Calculated properties

formula & symmetry & system & functional & remark & density of states within about 0.4 eV of the Fermi level [states/eV per atom] \\
\hline
tetragonal MgAg₂Sn & P4/mmm & Al_{Sn}, 1 out of 8 & vdW-DF & - & 0.301 \\
2H-NbS₂ & - & - & optB88-vdW & doubtful: the cells may differ in a second way, such as a distortion that only some of them made, so their differences needn't come from the stated change & 0.720 \\